Q: What does a mean-field microkinetic model on rev-vdW-DF2 (worse than guessing on published processes) give for thermal ALD of Rh on Rh(111) from Rh(cod)Cp, then H2O2 (doses: 10 Pa for 2 s then 100 Pa for 10 s, with 5 s purges, cod: 1,5-cyclooctadiene) (remark: this model missed its lab check; the model has no sink for the precursor's carbon, so any that stays limits growth; self-limited growth)?
A: The net Rh growth per cycle (300 °C) is 1.5 atoms/nm² and the net Rh growth per cycle (400 °C) is 1.7 atoms/nm².